Sr$_{5}$Ge$_{3}$ in I4/mcm, no. 140, Ga at the Ge position (Ga$_{\mathrm{Ge}}$) (8-fold site), 1 in 12 | rev-vdW-DF2 | DOS within ~0.4 eV of E$_{F}$: 0.647 states/eV per atom
Cu$_{8}$Ni$_{3}$Pt$_{5}$ in C2/m, no. 12, Au at the Pt position (Au$_{\mathrm{Pt}}$) (site 1 of 3), 1 in 15 | optB88-vdW | DOS within ~0.4 eV of E$_{F}$: 0.746 states/eV per atom